DFT results

DFT (LDA) run on PtRhV4 (space group F-43m), +1.2% biaxial strain in the (001) plane finished: calculated bandgap = 0.00 eV
rev-vdW-DF2 run on Sn3In2Pd3 (space group R-3m) finished: electronic density of states near the Fermi level (within about 0.2 eV) = 0.358 states/eV per atom
DFT-PBEsol run on Al2SiSe (space group I-42d), at 4 GPa finished: calculated bandgap = 0.95 eV
HISS run on L10 MnPt, +1.5% uniaxial strain along [100] finished: net magnetization = 0.00 Bohr magnetons per atom